Simulation summary

## B4 zinc oxide
DFT-LDA results
formation energy: -1.64 eV atom⁻¹
measured: formation enthalpy = -348.3 kJ/mol (zincite, 298 K)

## HfZr2SnS8 in Cm
r2SCAN+D3(BJ) results
formation energy: -1.52 eV atom⁻¹

## PdFePtNi in Pmmm
DFT (PBE) results
formation energy: -0.16 eV atom⁻¹

## Mg2HfSnO6 in P4/mmm
SevenNet-0 (machine-learned potential) results
formation energy: -2.09 eV atom⁻¹

## ordered BaZr0.5Ti0.5O3 in P4mm
DFT (PBE) results
remark: doubtful: it includes the strain energy of another functional's geometry
formation energy: -3.15 eV atom⁻¹

## Al5GaN4As2 in P31m
BLYP results
formation energy: -0.91 eV atom⁻¹

## Al3PAsSb in P3m1
DFT (PBE) results
formation energy: -0.37 eV atom⁻¹

## V10Pb3Si3 in P-62m
DFT (PBE) results
remark: doubtful: it includes the strain energy of another functional's geometry
formation energy: 0.14 eV atom⁻¹

## ordered CdSe0.4Te0.6 in R-3m
DFT-LDA results
formation energy: -0.32 eV atom⁻¹

## Ni2CuSn in F-43m
DFT (PBEsol) results
formation energy: -0.09 eV atom⁻¹

## calcium metasilicate (CaSiO3) in R-3c
DFT (PBEsol) results
formation energy: -2.94 eV atom⁻¹
measured: CaSiO3 (triclinic, P-1): formation enthalpy = -1635 kJ/mol

## ordered Ge0.5Si0.5O2 in I-4m2
SevenNet-0 (machine-learned potential) results
formation energy: -2.06 eV atom⁻¹

## GeSi4C5 in I-4
PET-OMat-S (machine-learned potential) results
formation energy: -0.14 eV atom⁻¹

## ordered WHfS3.5Se0.5 in Pm
LAK results
remark: doubtful: it includes the strain energy of another functional's geometry
formation energy: -1.04 eV atom⁻¹

## ordered Ba0.5Ca0.5SnO3 in Amm2
DFT (PBEsol) results
formation energy: -2.27 eV atom⁻¹

## ordered AsTa0.5Nb0.5O4 in Pm
SevenNet-0 (machine-learned potential) results
formation energy: -1.90 eV atom⁻¹

## ordered Ge0.5Si0.5CrS3 in R3
revPBE results
remark: not the ground state; doubtful: it includes the strain energy of another functional's geometry
formation energy: -0.48 eV atom⁻¹

## moissanite-6H (silicon carbide)
SevenNet-l3i5 (machine-learned potential) results
formation energy: -0.27 eV atom⁻¹
measured: formation enthalpy = -65.2 kJ/mol (6H, 298 K)

## BaPbHf2O6 in Amm2
DFT (PBEsol) results
formation energy: -3.09 eV atom⁻¹

## AlGa4BN6 in P3m1
MACE-MPA-0 (machine-learned potential) results
formation energy: -0.59 eV atom⁻¹

## MgCNi3 in Pm-3m
revTPSS results
formation energy: -0.12 eV atom⁻¹

## Ba2SrZr3O9 in Pmm2
MACE-MPA-0 (machine-learned potential) results
formation energy: -3.37 eV atom⁻¹

## SnTiSi2O8 in Pmmm
MACE-MPA-0 (machine-learned potential) results
formation energy: -2.48 eV atom⁻¹

## RuGe2 in Fm-3m
PET-OMat-S (machine-learned potential) results
formation energy: -0.04 eV atom⁻¹

## CdZn4S5 in I-4m2
PBE+D3 results
remark: doubtful: it includes the strain energy of another functional's geometry
formation energy: -0.85 eV atom⁻¹

## SnGe2Te3 in P3m1
DFT-LDA results
formation energy: -0.12 eV atom⁻¹

## Pb2SSe in P4/mmm
revTPSS results
formation energy: -0.54 eV atom⁻¹

## ordered Mg0.5Hg0.25Zn0.25Te in Cm
PBE+D3 results
remark: doubtful: it includes the strain energy of another functional's geometry
formation energy: -0.55 eV atom⁻¹

## rock-salt GeC in Fm-3m
WC results
formation energy: 1.15 eV atom⁻¹

## Cs3LuBr6 in Fm-3m
SevenNet-l3i5 (machine-learned potential) results
formation energy: -1.94 eV atom⁻¹

## tetragonal strontium stannate in I4/mcm
DFT (PBE) results
formation energy: -2.21 eV atom⁻¹

## WMoN2 in Pmm2
SevenNet-l3i5 (machine-learned potential) results
formation energy: -0.23 eV atom⁻¹